Calculated properties

[optB86b-vdW] HgInTeCl3 [P21/m]: D_calc = 5.31 g/cm3, E_hull (compound itself excluded from the hull) = 7 meV atom⁻¹
[rev-vdW-DF2] RuBi4I2 [I4/m]: D_calc = 8.22 g/cm3, E_hull (compound itself excluded from the hull) = -7 meV atom⁻¹
[r2SCAN+rVV10] Al₂ReTcTh₂ [C2/m, no. 12]: D_calc = 11.25 g/cm3, E_hull (compound itself excluded from the hull) = 42 meV atom⁻¹, atomisation energy per atom = 6.14 eV/atom, density of states at the Fermi level = 0.74 per eV per atom
[r2SCAN+rVV10] BrClF₄Sb₂ [Pm, no. 6]: D_calc = 4.12 g/cm3, E_hull (compound itself excluded from the hull) = 31 meV atom⁻¹, atomisation energy per atom = 3.43 eV/atom
[r2SCAN] B₂IrOs [P6̄m2, no. 187]: D_calc = 15.99 g/cm3, E_hull (compound itself excluded from the hull) = 34 meV atom⁻¹, atomisation energy per atom = 7.14 eV/atom, density of states at the Fermi level = 0.31 per eV per atom
[r2SCAN+rVV10] H₂O₄Pb₃ [P4̄2₁c, no. 114]: D_calc = 7.81 g/cm3, E_hull (compound itself excluded from the hull) = -7 meV atom⁻¹, atomisation energy per atom = 4.03 eV/atom [measured: density = 7.41 g/cm³]
[r2SCAN] Mo₂S₂Sb [P2₁/m, no. 11]: D_calc = 6.53 g/cm3, E_hull (compound itself excluded from the hull) = -7 meV atom⁻¹, atomisation energy per atom = 4.55 eV/atom, density of states at the Fermi level = 0.36 per eV per atom
[r2SCAN] Er₅O₂₄Sc₁₁ [P1̄, no. 2], non-spin-polarized: D_calc = 5.64 g/cm3
[PBEsol] Au₂MgZr [Fm3̄m, no. 225]: D_calc = 11.53 g/cm3, density of states at the Fermi level = 0.47 per eV per atom
[PBE+D3] As₂S₂Ti [R3̄m, no. 166]: D_calc = 4.51 g/cm3, density of states at the Fermi level = 0.32 per eV per atom
[r2SCAN+D4] FO₂Sb [C2/c, no. 15]: D_calc = 5.80 g/cm3
[r2SCAN] As₄CaLa₂Th [P4/mmm, no. 123]: D_calc = 6.19 g/cm3, E_hull (compound itself excluded from the hull) = 46 meV atom⁻¹, atomisation energy per atom = 5.10 eV/atom, density of states at the Fermi level = 0.08 per eV per atom
[r2SCAN+rVV10] AgLi₃Te₂ [P4̄m2, no. 115]: D_calc = 4.59 g/cm3, E_hull (compound itself excluded from the hull) = 14 meV atom⁻¹
[r2SCAN] NaSrHg2Sn2 [P-6m2]: D_calc = 7.65 g/cm3, E_hull (compound itself excluded from the hull) = 3 meV atom⁻¹, atomisation energy per atom = 2.16 eV/atom, density of states at the Fermi level = 0.40 per eV per atom
[r2SCAN] LaO(OH) [Pmn21]: D_calc = 5.40 g/cm3, E_hull (compound itself excluded from the hull) = 32 meV atom⁻¹, atomisation energy per atom = 5.73 eV/atom [measured: LaO(OH) (monoclinic, P21/m): density = 5360 kg/m³]
[r2SCAN] LiPSn [R3̄m, no. 166]: D_calc = 3.86 g/cm3, E_hull (compound itself excluded from the hull) = 70 meV atom⁻¹, atomisation energy per atom = 3.08 eV/atom
[r2SCAN] H₃SiTh₂ [P3̄m1, no. 164]: D_calc = 8.66 g/cm3, E_hull (compound itself excluded from the hull) = 42 meV atom⁻¹, atomisation energy per atom = 4.51 eV/atom, density of states at the Fermi level = 0.37 per eV per atom
[r2SCAN] Cr₂MnSe₄ [C2/m, no. 12]: D_calc = 5.38 g/cm3, E_hull (compound itself excluded from the hull) = 37 meV atom⁻¹, atomisation energy per atom = 3.77 eV/atom
[r2SCAN] potassium perrhenate [C2/m, no. 12]: D_calc = 4.69 g/cm3, E_hull (compound itself excluded from the hull) = 30 meV atom⁻¹, atomisation energy per atom = 5.32 eV/atom [measured: KReO4 (tetragonal, I41/a): density = 4.68 g/cm³]
[r2SCAN+rVV10] LiMnBi [P4/nmm]: D_calc = 6.31 g/cm3, E_hull (compound itself excluded from the hull) = 48 meV atom⁻¹, atomisation energy per atom = 2.83 eV/atom
[r2SCAN] beryllium carbonate [Ama2, no. 40]: D_calc = 2.22 g/cm3, E_hull (compound itself excluded from the hull) = 14 meV atom⁻¹, atomisation energy per atom = 6.03 eV/atom
[r2SCAN+D4] C₂N₄Th [I4/mmm, no. 139]: D_calc = 5.55 g/cm3, E_hull (compound itself excluded from the hull) = -120 meV atom⁻¹
[vdW-DF-cx] Pb₂S₆Ta₃ [R3m, no. 160]: D_calc = 8.42 g/cm3, E_hull (compound itself excluded from the hull) = 21 meV atom⁻¹, density of states at the Fermi level = 0.49 per eV per atom
[r2SCAN] MgHgCd [P4mm]: D_calc = 8.84 g/cm3, E_hull (compound itself excluded from the hull) = 40 meV atom⁻¹, atomisation energy per atom = 1.19 eV/atom, density of states at the Fermi level = 0.31 per eV per atom